DFT results

| Formula | Symmetry | Functional | Result |
|---|---|---|---|
| La4ScAg5 | P4/mmm | r2SCAN | mean Bader basin volume (La) 24.8 Å³; mean Bader basin volume (Sc) 13.1 Å³; mean Bader basin volume (Ag) 29.6 Å³ |
| YGeSe | No. 139 | r2SCAN | mean Bader basin volume (Y) 15.1 Å³; mean Bader basin volume (Ge) 24.3 Å³; mean Bader basin volume (Se) 28.6 Å³ |
| CaGe(PO4)2 | No. 12 | r2SCAN | mean Bader basin volume (Ca) 12.5 Å³; mean Bader basin volume (Ge) 5.8 Å³; mean Bader basin volume (P) 2.8 Å³; mean Bader basin volume (O) 14.3 Å³ |
| RhO(PO4) | No. 15 | r2SCAN | mean Bader basin volume (Rh) 10.1 Å³; mean Bader basin volume (P) 2.8 Å³; mean Bader basin volume (O) 13.8 Å³ |
| PrZn5 | No. 191 | r2SCAN | mean Bader basin volume (Pr) 21.6 Å³; mean Bader basin volume (Zn) 16.6 Å³ |
| Hg3Te2Br2 | No. 199 | r²SCAN+rVV10 | mean Bader basin volume (Hg) 25.9 Å³; mean Bader basin volume (Te) 36.6 Å³; mean Bader basin volume (Br) 34.3 Å³ |
| Ca2ScRh7P3 | No. 119 | r2SCAN | mean Bader basin volume (Ca) 12.2 Å³; mean Bader basin volume (Sc) 9.6 Å³; mean Bader basin volume (Rh) 18.4 Å³; mean Bader basin volume (P) 15.7 Å³ |
| NiPtZn | No. 38 | r2SCAN | mean Bader basin volume (Ni) 11.0 Å³; mean Bader basin volume (Pt) 17.6 Å³; mean Bader basin volume (Zn) 10.4 Å³ |
| Ca2InO3F | No. 129 | r2SCAN | mean Bader basin volume (Ca) 13.2 Å³; mean Bader basin volume (In) 10.9 Å³; mean Bader basin volume (O) 15.7 Å³; mean Bader basin volume (F) 17.1 Å³ |
| Pd4Cu | No. 139 | r2SCAN | mean Bader basin volume (Pd) 15.1 Å³; mean Bader basin volume (Cu) 10.9 Å³ |
| HfZrTiPd4As4 | No. 6 | r2SCAN | mean Bader basin volume (Hf) 13.6 Å³; mean Bader basin volume (Zr) 13.9 Å³; mean Bader basin volume (Ti) 11.0 Å³; mean Bader basin volume (Pd) 18.2 Å³; mean Bader basin volume (As) 20.9 Å³ |
| LaMgSn | No. 129 | r2SCAN | mean Bader basin volume (La) 28.4 Å³; mean Bader basin volume (Mg) 8.1 Å³; mean Bader basin volume (Sn) 49.0 Å³ |
| Ni2PtGa | P4/mmm | r2SCAN | mean Bader basin volume (Ni) 10.9 Å³; mean Bader basin volume (Pt) 17.6 Å³; mean Bader basin volume (Ga) 10.6 Å³ |
| Co4RhIr | No. 71 | r2SCAN | mean Bader basin volume (Co) 10.3 Å³; mean Bader basin volume (Rh) 14.9 Å³; mean Bader basin volume (Ir) 16.9 Å³ |
| Sc4Ta2In3N3 | No. 15 | r2SCAN | mean Bader basin volume (Sc) 10.6 Å³; mean Bader basin volume (Ta) 16.8 Å³; mean Bader basin volume (In) 27.2 Å³; mean Bader basin volume (N) 12.7 Å³ |
| Ra2ScOsO6 | No. 225 | r2SCAN | mean Bader basin volume (Ra) 23.4 Å³; mean Bader basin volume (Sc) 8.5 Å³; mean Bader basin volume (Os) 10.7 Å³; mean Bader basin volume (O) 12.4 Å³ |